Task: estimate the r2SCAN with HSE06 band edges result for N on S's site in Li3BS3 [Pnma] (site 8d at 0.08 0.59 0.24).
Answer: FWHM at room temperature of the luminescence from electron capture by a centre of charge 0 0.71 eV

Q: What does r²SCAN give for the (0001) face of BaPd5 [P6/mmm] (a half-occupied layer of BaPd2 termination above 3 Pd)?
A: The surface energy γ is 1.5 J/m².

Task: estimate the r2SCAN+rVV10 with HSE06 band edges result for the point defect H_i in Ca2BiF [P2_1/c].
Answer: (+/0) thermodynamic transition level above the valence band edge 0.38 eV, (+/0) thermodynamic transition level below the conduction band edge 1.18 eV, (0/-) thermodynamic transition level above the valence band edge 0.47 eV and (0/-) thermodynamic transition level below the conduction band edge 1.09 eV

Task: estimate the r²SCAN result for the (C_O + V_O) complex in monoclinic gallium(III) oxide.
Answer: binding energy (C_O^{0} + V_O^{2+} ⇌ (C_O-V_O)^{2+}, energy released on pairing) 0.58 eV, binding energy (C_O^{0} + V_O^{0} ⇌ (C_O-V_O)^{0}, energy released on pairing) 0.43 eV and binding energy (C_O^{2-} + V_O^{0} ⇌ (C_O-V_O)^{2-}, energy released on pairing) 0.67 eV

Q: What does r²SCAN give for the (311) face of AuInCr4S8 [F-43m] (a half-occupied layer of S termination above Cr, 2 S, S, S and Au, from the bulk band edges)?
A: The E_vac − E_CBM is 5.8 eV.

Task: estimate the r2SCAN+rVV10 result for the neutral point defect V_Se in lead selenide [Cmcm] (Se-rich growth conditions).
Answer: formation energy before relaxation 2.62 eV and change in total magnetization 0.0 μ_B

Task: estimate the r²SCAN result for the (20-1) face of MnNb2Se4 [C2/m] (Se termination above Se and Nb).
Answer: WF 4.8 eV

Task: estimate the HSE result for the (B_Be + V_Be) complex in wurtzite beryllium oxide [P6_3mc] (remark: some electrons of B_Be–v_Be(-5) may be the host's own; B_Be–v_Be(-5) may not be converged; B_Be(-4) can rearrange into a lower defect; B_Be(-4) may not be converged).
Answer: binding energy (EF at the CBM, energy released on pairing) -2.84 eV

Task: estimate the CCSD(T) embedded in RPA+ result for carbon diffusing interstitially in bulk 2H-tungsten diselenide (net charge 0) (remark: The program warned of gap_may_close; The region's orbitals weren't clearly set apart from the rest in both structures, so the two regions may not be alike; The program warned of embedding_orbital_count_uncertain and gap_may_close; this method missed its lab check).
Answer: Em in the (0 0 1) plane 1.78 eV

Task: estimate the r2SCAN+rVV10 with HSE06 band edges result for the point defect Se_Te in Mg3Te2Se [Cc] (on the 4a site, fractional coordinates 0.39, 0.25, 0.64).
Answer: number of unpaired electrons in the +1 charge state 1 and number of unpaired electrons in the 0 charge state 0.00

Task: estimate the HSE result for the (010) face of YMgInTe3 [Cmcm] (In termination above 2 Te, from the bulk band edges).
Answer: E_vac − E_VBM 4.7 eV

Q: What does r2SCAN+rVV10 give for the (101) face of HgCdSe2 [I-42d] (a half-occupied layer of Hg termination above Se and Hg and, on the other side, a half-occupied layer of Hg termination above Se and Cd)?
A: The mean specific surface energy is 0.47 J/m², the energy of occupied surface states above the valence band maximum is 0.32 eV and the mean surface stress (fxx + fyy)/2 (tension positive) is 0.2 N/m.

Task: estimate the r²SCAN result for the (010) surface of SrNb6O16 [Amm2] (ending in Nb2O2 over O, from the bulk band edges).
Answer: E_vac − E_CBM 4.2 eV

Q: What does r²SCAN give for a vacancy of O next to a vacancy of O in alpha-Al2O3 [R-3c]?
A: The (4+/2+) thermodynamic transition level above the valence band edge is 2.13 eV, the (2+/+) thermodynamic transition level above the valence band edge is 2.88 eV, the (+/0) thermodynamic transition level above the valence band edge is 3.57 eV, the (0/-) thermodynamic transition level above the valence band edge is 6.32 eV and the (-/2-) thermodynamic transition level above the valence band edge is 6.83 eV.

Q: What does r2SCAN with HSE06 band edges give for the point defect Zr_Y in yttrium oxyfluoride [Pnma] (in the growth environment that most promotes this defect) (remark: further charges may be stable)?
A: The formation energy with the Fermi level at midgap is -0.48 eV.

Q: What does r²SCAN give for the (10-1) surface of LiIO4 [P21/c] (ending in half a plane of O over half a plane of O, O, O, I, 2 Li, I, O, O, 2 O, 2 O and O, from the bulk band edges)?
A: The E_vac − E_CBM is 6.5 eV.